DFT results

Compound; Symmetry; Case; Method; Magnetic-ion contribution to the states at the poorer edge of the DMFT gap (0 if there is no gap or a wide band sets it) [%]
tetragonal Nb6CrO4; I4mm, tetragonal; double counting: following, bands: pbesol, kelvin: 600; PBEsol+DMFT at 600 K; 0.00
trigonal Al12VY3C12; P-3m1, trigonal; double counting: fixed, bands: r2scan, kelvin: 600; r2SCAN+DMFT at 600 K with a fixed double counting; 0.00